DFT results

[DFT (PBEsol)] Pt2AgCu5 (Cmmm), -0.75% biaxial strain in the (010) plane: a-axis lattice constant = 7.176 Å, b = 7.671 Å, lattice constant c = 3.760 Å, mass per unit volume = 13.09 g/cm^3, mean NN distance = 2.579 Å, minimum first-shell coordination distance d_min of Ag = 2.606 Å